Calculated properties

With r²SCAN, we obtain for Ca3Ga2Sn2 in C2/m a reflectance at a wavelength of 450 nm of 48 %, a reflectance at a wavelength of 550 nm of 50 %, a reflectance at a wavelength of 633 nm of 49 % and a reflectance at a wavelength of 650 nm of 50 %.
Calculations on Ag₃Pd₂Sr₂ in C2/m with r²SCAN yield a reflectance at a wavelength of 450 nm of 44 %, a reflectance at a wavelength of 550 nm of 47 %, a reflectance at a wavelength of 633 nm of 52 % and a reflectance at a wavelength of 650 nm of 52 %.
With r²SCAN, we obtain for IrCuZn2 in P4/mmm a reflectance at a wavelength of 450 nm of 49 %, a reflectance at a wavelength of 550 nm of 47 %, a reflectance at a wavelength of 633 nm of 47 % and a reflectance at a wavelength of 650 nm of 48 %.
With r²SCAN, we obtain for Ir₂La₅Ge in I4/mcm a reflectance at a wavelength of 450 nm of 52 %, a reflectance at a wavelength of 550 nm of 53 %, a reflectance at a wavelength of 633 nm of 53 % and a reflectance at a wavelength of 650 nm of 53 %.
With r²SCAN, we obtain for InIr₂B in Imm2 a reflectance at a wavelength of 450 nm of 46 %, a reflectance at a wavelength of 550 nm of 51 %, a reflectance at a wavelength of 633 nm of 51 % and a reflectance at a wavelength of 650 nm of 51 %.
Calculations on Al₆GaTi₂ in C2/m with r²SCAN yield a reflectance at a wavelength of 450 nm of 59 %, a reflectance at a wavelength of 550 nm of 60 %, a reflectance at a wavelength of 633 nm of 61 % and a reflectance at a wavelength of 650 nm of 61 %.
With r²SCAN, we obtain for Ti5NbSn2 in P-4m2 a reflectance at a wavelength of 450 nm of 51 %, a reflectance at a wavelength of 550 nm of 54 %, a reflectance at a wavelength of 633 nm of 57 % and a reflectance at a wavelength of 650 nm of 57 %.
With r²SCAN, we obtain for Ag₂PtPd₂ in R3̄m a reflectance at a wavelength of 450 nm of 62 %, a reflectance at a wavelength of 550 nm of 66 %, a reflectance at a wavelength of 633 nm of 71 % and a reflectance at a wavelength of 650 nm of 72 %.
Calculations on Al₃AuMg₃Ge₂ in P6̄2m with r²SCAN yield a reflectance at a wavelength of 450 nm of 60 %, a reflectance at a wavelength of 550 nm of 58 %, a reflectance at a wavelength of 633 nm of 61 % and a reflectance at a wavelength of 650 nm of 61 %.
Calculations on Ba3Zr2S6 in R-3c with r²SCAN+rVV10 yield a reflectance at a wavelength of 450 nm of 21 %, a reflectance at a wavelength of 550 nm of 17 %, a reflectance at a wavelength of 633 nm of 14 % and a reflectance at a wavelength of 650 nm of 13 %.
Calculations on Pt₂IrMg₆ in P3̄m1 with r²SCAN yield a reflectance at a wavelength of 450 nm of 57 %, a reflectance at a wavelength of 550 nm of 62 %, a reflectance at a wavelength of 633 nm of 63 % and a reflectance at a wavelength of 650 nm of 63 %.
Calculations on AuBa₂S in Pmmn with r²SCAN+rVV10 yield a reflectance at a wavelength of 450 nm of 14 %, a reflectance at a wavelength of 550 nm of 9 %, a reflectance at a wavelength of 633 nm of 11 % and a reflectance at a wavelength of 650 nm of 18 %.
Calculations on AuGaAl in F-43m with r²SCAN yield a reflectance at a wavelength of 450 nm of 51 %, a reflectance at a wavelength of 550 nm of 32 %, a reflectance at a wavelength of 633 nm of 55 % and a reflectance at a wavelength of 650 nm of 60 %.
Calculations on GaCu₂NiSc₄ in R3̄m with r²SCAN yield a reflectance at a wavelength of 450 nm of 41 %, a reflectance at a wavelength of 550 nm of 41 %, a reflectance at a wavelength of 633 nm of 41 % and a reflectance at a wavelength of 650 nm of 41 %.
With r²SCAN, we obtain for Zn₂Na₄GeSi in Amm2 a reflectance at a wavelength of 450 nm of 52 %, a reflectance at a wavelength of 550 nm of 52 %, a reflectance at a wavelength of 633 nm of 46 % and a reflectance at a wavelength of 650 nm of 45 %.
Calculations on Cu₂YSi₂ in I4/mmm with r²SCAN yield a reflectance at a wavelength of 450 nm of 49 %, a reflectance at a wavelength of 550 nm of 47 %, a reflectance at a wavelength of 633 nm of 52 % and a reflectance at a wavelength of 650 nm of 52 %.
Calculations on AgRhSc₂ in Fm3̄m with r²SCAN yield a reflectance at a wavelength of 450 nm of 34 %, a reflectance at a wavelength of 550 nm of 41 %, a reflectance at a wavelength of 633 nm of 47 % and a reflectance at a wavelength of 650 nm of 48 %.
With r²SCAN, we obtain for Pd6Ag5Te in Immm a reflectance at a wavelength of 450 nm of 51 %, a reflectance at a wavelength of 550 nm of 57 %, a reflectance at a wavelength of 633 nm of 62 % and a reflectance at a wavelength of 650 nm of 62 %.
With r²SCAN, we obtain for Pd₄Ca₃Si₄ in Immm a reflectance at a wavelength of 450 nm of 52 %, a reflectance at a wavelength of 550 nm of 58 %, a reflectance at a wavelength of 633 nm of 56 % and a reflectance at a wavelength of 650 nm of 57 %.
With r²SCAN, we obtain for NaCl-type silver monofluoride a reflectance at a wavelength of 450 nm of 13 %, a reflectance at a wavelength of 550 nm of 15 %, a reflectance at a wavelength of 633 nm of 16 % and a reflectance at a wavelength of 650 nm of 16 %.
Calculations on Pt₄Rh in I4/m with r²SCAN yield a reflectance at a wavelength of 450 nm of 73 %, a reflectance at a wavelength of 550 nm of 76 %, a reflectance at a wavelength of 633 nm of 77 % and a reflectance at a wavelength of 650 nm of 78 %.
With r²SCAN, we obtain for Ca2Mg6Zn in C2/m a reflectance at a wavelength of 450 nm of 73 %, a reflectance at a wavelength of 550 nm of 75 %, a reflectance at a wavelength of 633 nm of 80 % and a reflectance at a wavelength of 650 nm of 80 %.
With r²SCAN, we obtain for Sc₆Ge₂SbS₃ in C2/m a reflectance at a wavelength of 450 nm of 39 %, a reflectance at a wavelength of 550 nm of 43 %, a reflectance at a wavelength of 633 nm of 43 % and a reflectance at a wavelength of 650 nm of 42 %.
With r²SCAN, we obtain for BaAu2As2 in P21/m a reflectance at a wavelength of 450 nm of 41 %, a reflectance at a wavelength of 550 nm of 42 %, a reflectance at a wavelength of 633 nm of 45 % and a reflectance at a wavelength of 650 nm of 45 %.
Calculations on PdY₂Ge₃ in Pmm2 with r²SCAN yield a reflectance at a wavelength of 450 nm of 49 %, a reflectance at a wavelength of 550 nm of 50 %, a reflectance at a wavelength of 633 nm of 53 % and a reflectance at a wavelength of 650 nm of 54 %.
With r²SCAN, we obtain for SnGaSc₂ in P2₁/m a reflectance at a wavelength of 450 nm of 42 %, a reflectance at a wavelength of 550 nm of 45 %, a reflectance at a wavelength of 633 nm of 47 % and a reflectance at a wavelength of 650 nm of 47 %.
Calculations on AlAg₆F₈ in P3̄m1 with r²SCAN yield a reflectance at a wavelength of 450 nm of 10 %, a reflectance at a wavelength of 550 nm of 6 %, a reflectance at a wavelength of 633 nm of 4 % and a reflectance at a wavelength of 650 nm of 3 %.
Calculations on Zr3RuIr2Ga3 in P-62m with r²SCAN yield a reflectance at a wavelength of 450 nm of 50 %, a reflectance at a wavelength of 550 nm of 49 %, a reflectance at a wavelength of 633 nm of 44 % and a reflectance at a wavelength of 650 nm of 43 %.
With r²SCAN, we obtain for TiMgSc₂ in P4/mmm a reflectance at a wavelength of 450 nm of 52 %, a reflectance at a wavelength of 550 nm of 56 %, a reflectance at a wavelength of 633 nm of 58 % and a reflectance at a wavelength of 650 nm of 57 %.
With r²SCAN, we obtain for ordered Ta₀.₅Nb₀.₅C in R3̄m a reflectance at a wavelength of 450 nm of 31 %, a reflectance at a wavelength of 550 nm of 47 %, a reflectance at a wavelength of 633 nm of 59 % and a reflectance at a wavelength of 650 nm of 61 %.
With r²SCAN, we obtain for GaRuY₃ in Fmmm a reflectance at a wavelength of 450 nm of 50 %, a reflectance at a wavelength of 550 nm of 52 %, a reflectance at a wavelength of 633 nm of 53 % and a reflectance at a wavelength of 650 nm of 53 %.
Calculations on Ti4AlPN2 in P-6m2 with r²SCAN yield a reflectance at a wavelength of 450 nm of 55 %, a reflectance at a wavelength of 550 nm of 54 %, a reflectance at a wavelength of 633 nm of 52 % and a reflectance at a wavelength of 650 nm of 51 %.